{"formula": "Tl2SiTe3", "sg": "Pnma", "xc": "r2SCAN+rVV10", "density [g/cm³]": 6.85, "energy above competing phases [meV/atom]": 35, "cohesive energy [eV/atom]": 3.07}
{"formula": "PbTe2", "sg": "I4/mcm", "xc": "HSE06, intrinsic part, bands filled at 300 K", "spin Hall conductivity in HSE06 [ħ/e S/cm]": 2, "spin Hall conductivity in HSE06 with the spin along its own flow [ħ/e S/cm]": 54}
{"formula": "Ga2ZnHf", "sg": "I4/mmm", "case": "(116) surface", "xc": "DFT-PBEsol", "surface energy [J/m²]": 1.55}
{"formula": "AlLiF4", "sg": "P2_1/c", "case": "(10-1) surface", "xc": "r2SCAN+rVV10", "surface energy [J/m²]": 0.81}
{"formula": "MgCrRhS4", "sg": "Imma", "xc": "DFT (r2SCAN)", "bulk modulus [GPa]": 97}
{"formula": "IrOs2B6", "sg": "Pmmn", "xc": "hybrid DFT (HSE06)", "theoretical band gap [eV]": 0.00}
{"formula": "Y3Te4", "sg": "R-3m", "xc": "r2SCAN+rVV10", "net magnetic moment [μB per atom]": 0.00}
{"formula": "Ag2PdLi2", "sg": "R-3m", "xc": "DFT (r2SCAN)", "volume [Å³ per atom]": 15.4}
{"formula": "Rh15FeO24", "sg": "P1", "xc": "r2SCAN+U", "shear modulus [GPa]": 119, "Young's modulus [GPa]": 309}
{"formula": "InZnPS", "sg": "R3m", "case": "temperature: 300", "xc": "Boltzmann equation in r2SCAN+rVV10", "mean lattice thermal conductivity in r2SCAN with dispersion forces at 300 K [W/(m K)]": 15.4, "lattice thermal conductivity in its worst direction at 300 K by the Boltzmann equation in r2SCAN [W/(m K)]": 14.73, "ratio of the best direction's lattice thermal conductivity to the worst's at 300 K by the Boltzmann equation in r2SCAN": 1.14, "mean width of the phonons, as a share of their frequency, at 300 K by the Boltzmann equation in r2SCAN [%]": 1.93, "share of the lattice thermal conductivity that is tunnelling between modes at 300 K by the Boltzmann equation in r2SCAN [%]": 0.72}
{"formula": "Rb2Si2O5", "sg": "P21/c", "xc": "DFT (r2SCAN)", "formation energy [eV per atom]": -2.73, "experimental value": "Rb2Si2O5 (phase not stated): formation enthalpy = -587.5 kcal/mol (298 K)"}
{"formula": "Fe2CoTe3", "sg": "Pmmn", "xc": "DFT (r2SCAN)", "density [g/cm³]": 5.87, "energy above competing phases [meV/atom]": 49, "cohesive energy [eV/atom]": 3.58}